Calculated properties

SiMe3Cl adsorbed on bare β-Mo2N(001), adsorbed as the whole molecule, 0.69 per square nanometre by vdW-DF2 (remark: the surface is metastable, as it has a lower form; at best metastable, as a reacted form is lower in r2SCAN+rVV10) → length of the shortest adsorbate-to-surface Cl-Mo bond 2.80 Å
SiH₃Cl_ad on the Si termination of tetragonal MoSi₂(112) already bearing Mo adatoms at an areal density of 19.4 nm⁻², lateral cell area: 1.24 nm² by rev-vdW-DF2 (remark: an adsorbed state may be short-lived; it may split as it lands) → d(Cl_ads–Mo_surf), shortest 2.51 Å, maximum Si-H bond length within the adsorbate 1.49 Å, adsorbate Si–Cl bond length 2.15 Å
MoCl5 adsorbed on Mo(110) precovered with 8.0 Cl per nm², 1.12 nm² cell by rev-vdW-DF2 (remark: the layer rearranges into a higher form than its reference, and a lower one may exist; an adsorbed state may be short-lived) → d(Cl_ads–Mo_surf), shortest 2.46 Å, maximum Mo-Cl bond length within the adsorbate 2.71 Å